[r2SCAN+rVV10] clean ruthenium (0001) surface, reaction [C5H14NSi]* + Ru(acac)3 → acac* + [C5H14NSi]Ru(acac)2* (Ru(acac)3 = tris(acetylacetonato)ruthenium) at a full inhibitor layer of (dimethylamino)trimethylsilane (bound by SiMe3(NMe2) → SiC5H14N* + ½ H2; 1.9 per nm²), slab cell with a surface area of 1.57 nm² (remark: not checked against measurements; from a constrained structure, not a true saddle): transition-state energy referenced to the reactants at infinite separation = 2.85 eV, transition-state energy relative to the adsorbed state = 3.76 eV
[r2SCAN+rVV10] Mo(110)-(2×1)-O (0.5 ML, threefold hollow sites), reaction [C4H9S]* + MoO2Cl2 → Cl* + [C4H9S]MoO2Cl at a full inhibitor layer of butanethiol (bound by BuSH → C4H9S* + ½ H2; 5.0 per nm²), less one molecule per cell,, slab cell with a surface area of 1.82 nm² (remark: not checked against measurements; from a constrained structure, not a true saddle; the products lie above the transition state; the reference layer relaxed to a lower form; the top may be a constrained point on the way into the layer): transition-state energy referenced to the reactants at infinite separation = -0.39 eV
[HSE06-D3(BJ)//r2SCAN+rVV10] Si0.5Ge0.5(100) with OH on each dimer's Si and H on its Ge, on alternate sides of the row, reaction Ge-H* + Ru(EtCp)2 → Ge-Ru(EtCp)* + EtCpH (Ru(EtCp)2 = bis(ethylcyclopentadienyl)ruthenium) at a full inhibitor layer of (dimethylamino)trimethylsilane (bound by SiMe3(NMe2) + H* → SiC3H9* + C2H7N; 3.3 per nm²), less one molecule per cell,, slab cell with a surface area of 1.22 nm² (remark: not checked against measurements; a higher saddle may lie on the way; from a constrained structure, not a true saddle; one random arrangement of the alloy): transition-state energy referenced to the reactants at infinite separation = 2.73 eV, transition-state energy relative to the adsorbed state = 3.73 eV, ΔETS, inhibited minus uninhibited surface, each at its best site = 1.62 eV
[optB88-vdW//r2SCAN+rVV10] W(110), with half a layer of O in threefold hollows (2×1), reaction HfCl4 → HfCl3* + Cl* at a full inhibitor layer of (dimethylamino)trimethylsilane (bound by SiMe3(NMe2) → SiC3H9* + C2H6N*; 1.2 per nm²), less one molecule per cell,, 1.70 nm² cell (remark: not checked against measurements): transition-state energy referenced to the reactants at infinite separation = -1.93 eV, transition-state energy relative to the adsorbed state = 0.00 eV, ΔE, separated reactants → adsorbed products = -1.90 eV